{"formula": "(010)-oriented monoclinic GaAlS3 surface", "sg": "Cc", "case": "outermost layer GaAlS3, subsurface GaAlS3, from the bulk band edges", "xc": "r2SCAN meta-GGA", "conduction band minimum below the vacuum level [eV]": 3.66}
{"formula": "(21-34)-oriented rhombohedral ordered Sr0.5Ca0.5Se surface", "sg": "R-3m", "case": "outermost layer SrCaSe2, subsurface SrCaSe2, from the bulk band edges", "xc": "r²SCAN+rVV10", "conduction band minimum below the vacuum level [eV]": 2.34}
{"formula": "monoclinic potassium erbium double sulfate (KEr(SO4)2)", "sg": "P2_1/c", "case": "(021)-oriented surface, outermost layer K (out of KS), subsurface O, O, K, O, S (out of KS) and S, from the bulk band edges", "xc": "r2SCAN meta-GGA", "remark": "4f levels left out", "conduction band minimum below the vacuum level [eV]": 0.49}
{"formula": "(110)-oriented monoclinic Cu2CdSiTeS3 surface", "sg": "Cm", "case": "outermost layer a half layer of Cd, subsurface Te, from the bulk band edges", "xc": "HSE06 hybrid DFT", "conduction band minimum below the vacuum level [eV]": 3.34}
{"formula": "Bi2AlSe2BrCl4", "sg": "P-1", "case": "(101) surface, ending in half a plane of Br over Cl, from the bulk band edges", "xc": "HSE06 hybrid DFT", "conduction band minimum below the vacuum level [eV]": 5.10}
{"formula": "(011)-oriented monoclinic Cs(NH3)OH surface", "sg": "P2_1/c", "case": "outermost layer H (out of NH2O), subsurface NHO (out of NH2O) and CsH, from the bulk band edges", "xc": "r²SCAN+rVV10", "conduction band minimum below the vacuum level [eV]": -0.08}
{"formula": "(110)-oriented tetragonal AgHg2InS4 surface", "sg": "I-42m", "case": "outermost layer Hg2S2, subsurface AgInS2, from the bulk band edges", "xc": "HSE06 hybrid DFT", "conduction band minimum below the vacuum level [eV]": 5.46}
{"formula": "CdIn4As4S", "sg": "R3m", "case": "(11-20) surface, ending in CdIn4As4S over CdIn4As4S, from the bulk band edges", "xc": "HSE06 hybrid DFT", "conduction band minimum below the vacuum level [eV]": 4.71}
{"formula": "(100)-oriented orthorhombic V2SiO4 surface", "sg": "Pnma", "case": "outermost layer V, subsurface 2 O, from the bulk band edges", "xc": "HSE06 hybrid DFT", "conduction band minimum below the vacuum level [eV]": 0.51}
{"formula": "(001)-oriented orthorhombic CaRuO4 surface", "sg": "Pbcn", "case": "outermost layer O, subsurface O and CaRu, from the bulk band edges", "xc": "HSE06 hybrid DFT", "conduction band minimum below the vacuum level [eV]": 5.28}
{"formula": "(10-11)-oriented hexagonal La5Si3O13 surface", "sg": "P6_3/m", "case": "outermost layer a half layer of O, subsurface La, O, a half layer of O and LaSiO, from the bulk band edges", "xc": "HSE06 hybrid DFT", "conduction band minimum below the vacuum level [eV]": 2.39}
{"formula": "(01-12)-oriented glaserite-type K3HoV2O8 surface", "case": "outermost layer O, subsurface KO, from the bulk band edges", "xc": "HSE06 hybrid DFT", "remark": "4f levels left out", "conduction band minimum below the vacuum level [eV]": 2.55}